the reaction (CH3)2NNH2* → CH3N(CH2)NH2* + H* on Ru(0001) precovered with 2.0 CH2CHCHCH2 per nm², 1.02 nm² cell by harmonic transition-state theory on r2SCAN+rVV10//rev-vdW-DF2 (remark: the same calculation in rev-vdW-DF2 missed its lab check on clean surfaces' barriers; may be too fast, as any rise to the separated fragments isn't counted) => log10 of the forward rate constant in s⁻¹ (200 °C) 8.3, log10 of the forward rate constant in s⁻¹ (300 °C) 9.0, log10 of the forward rate constant in s⁻¹ (400 °C) 9.6
reaction CH3OH* → CH3* + OH* on Rh(111) precovered with 1.9 (MeCp) per nm², simulation cell of 1.57 nm² in the surface plane by harmonic transition-state theory on rev-vdW-DF2 (remark: this method missed its lab check on clean surfaces' barriers) => log10 of the forward rate constant in s⁻¹ (200 °C) -8.2, log10 of the forward rate constant in s⁻¹ (300 °C) -4.7, log10 of the forward rate constant in s⁻¹ (400 °C) -2.2, log10 of the backward rate constant in s⁻¹ (300 °C, per site at unit coverages) -5.9, log10 of the reaction probability per collision from the gas (300 °C, if the layer doesn't block it) -15.4
reaction Ir(EtCp)(cod)* → Ir(cyclo[CCH2CH2CHCHCH2CH2CH])(EtCp)* + H* on Ir(211) precovered with 7.7 CO per nm², 1.82 nm² cell, cod: 1,5-cyclooctadiene by harmonic transition-state theory on optB88-vdW//rev-vdW-DF2 (remark: the same calculation in rev-vdW-DF2 missed its lab check on clean surfaces' barriers; the barrier may be too high, as the path starts above the reactants' lowest state; may be too fast, as any rise to the separated fragments isn't counted) => log10 of the forward rate constant in s⁻¹ (200 °C) -5.5, log10 of the forward rate constant in s⁻¹ (300 °C) -2.3, log10 of the forward rate constant in s⁻¹ (400 °C) -0.1